Computed values

* an O vacancy near the interface of SiO2 on Si0.75Ge0.25(001) strained to Si, 2.0 Å into the amorphous SiO2 from interface 1, total charge 0, reaction: Si-Si + NH3 → Si-NH2 + H-Si: HISS (remark: one path at one site in one model; an end point may not be fully relaxed; the path dips below its end; not checked against measurements) reaction energy -0.23 eV
* O dangling bond (backed by three Hf) near the interface of amorphous HfO₂ on monolayer MoS₂, 1.4 Å into the amorphous HfO2 from interface 2, total charge 0, reaction: O-H + H′2 → O-H′ + HH′: HSE06+D3(BJ) (remark: one path at one site in one model; not checked against measurements) reaction energy 0.00 eV
* O vacancy near the interface of SiO₂ on the polar faces of GaN, 6.1 Å into the amorphous SiO2 from interface 1, the Ga face, (0001), of GaN against SiO2, total charge 0, reaction: Si-Si + a free H atom → Si• + H-Si, or a bridge of H: r²SCAN (remark: one path at one site in one model; the start was held apart, and is no minimum; not checked against measurements) reaction energy -1.97 eV